NaYRuH6 [F-43m], at 600 K by DFT-r2SCAN => phonon thermal conductivity 4.2 W m-1 K-1, κL (isotopically pure) 4.2 W m-1 K-1, polycrystalline lattice thermal conductivity (100 nm grain size) 3.6 W m-1 K-1, lattice heat diffusivity 1.3 mm²/s, heat-capacity-weighted mean anharmonic linewidth relative to frequency (%) 6.3
MgMoTeO6 [P21212], at 300 K by r2SCAN+rVV10 => lattice thermal conductivity along the a axis 3.8 W m-1 K-1, lattice thermal conductivity κl in the b direction 4.2 W m-1 K-1, lattice part of the thermal conductivity along c 1.4 W m-1 K-1
V2O5 [Cc], at 300 K by DFT-r2SCAN => phonon thermal conductivity 2.4 W m-1 K-1, κL (isotopically pure) 2.4 W m-1 K-1, polycrystalline lattice thermal conductivity (100 nm grain size) 2.1 W m-1 K-1, lattice heat diffusivity 1.1 mm²/s, volumetric heat capacity at constant volume 2.21 MJ/(m³ K), heat-capacity-weighted mean anharmonic linewidth relative to frequency (%) 4.0 [measured: V2O5 (Pmmn): thermal conductivity = 4.4 W/(m K) (298 K)]
CoZr6Cl15 [Im-3m, No. 229], for T = 600 K by DFT-r2SCAN => phonon thermal conductivity 0.84 W m-1 K-1, κL (isotopically pure) 0.85 W m-1 K-1, polycrystalline lattice thermal conductivity (100 nm grain size) 0.69 W m-1 K-1, lattice heat diffusivity 0.51 mm²/s, heat-capacity-weighted mean anharmonic linewidth relative to frequency (%) 6.0
Ca4DyO(BO3)3 [Cm, No. 8], for T = 300 K by DFT-r2SCAN => lattice thermal conductivity κl in the b direction 1.5 W m-1 K-1, lattice part of the thermal conductivity along c 2.1 W m-1 K-1
CaMg2(PO4)2 [P-3, No. 147], for T = 300 K by DFT-r2SCAN => lattice thermal conductivity along the a axis 3.5 W m-1 K-1, lattice thermal conductivity κl in the b direction 3.5 W m-1 K-1, lattice part of the thermal conductivity along c 3.2 W m-1 K-1
Sr5O(PO4)3 [P63/m, No. 176], for T = 300 K by DFT-r2SCAN => lattice thermal conductivity along the a axis 1.2 W m-1 K-1, lattice thermal conductivity κl in the b direction 1.2 W m-1 K-1, lattice part of the thermal conductivity along c 1.3 W m-1 K-1
Li2C2N8·2H2O [P-1], at 300 K by r2SCAN+rVV10 => phonon thermal conductivity 7.8 W m-1 K-1, κL (isotopically pure) 7.8 W m-1 K-1, polycrystalline lattice thermal conductivity (100 nm grain size) 5.6 W m-1 K-1, lattice heat diffusivity 4.0 mm²/s, heat-capacity-weighted mean anharmonic linewidth relative to frequency (%) 1.5
Na2SrP4O12 [P4/nbm], at 300 K by DFT-r2SCAN => phonon thermal conductivity 1.9 W m-1 K-1, κL (isotopically pure) 1.9 W m-1 K-1, polycrystalline lattice thermal conductivity (100 nm grain size) 1.6 W m-1 K-1, heat-capacity-weighted mean anharmonic linewidth relative to frequency (%) 3.8
CuV2O6 [C2/c, No. 15], for T = 300 K by DFT-r2SCAN => phonon thermal conductivity 3.1 W m-1 K-1, κL (isotopically pure) 3.1 W m-1 K-1, polycrystalline lattice thermal conductivity (100 nm grain size) 2.7 W m-1 K-1, lattice heat diffusivity 1.3 mm²/s, heat-capacity-weighted mean anharmonic linewidth relative to frequency (%) 3.0
RbAlSiO4 [Pna21, No. 33], for T = 300 K by DFT-r2SCAN => lattice thermal conductivity κl in the b direction 2.2 W m-1 K-1, lattice part of the thermal conductivity along c 2.2 W m-1 K-1
α-SrCN2, for T = 300 K by DFT-r2SCAN => lattice thermal conductivity along the a axis 5.8 W m-1 K-1, lattice thermal conductivity κl in the b direction 10 W m-1 K-1, lattice part of the thermal conductivity along c 4.6 W m-1 K-1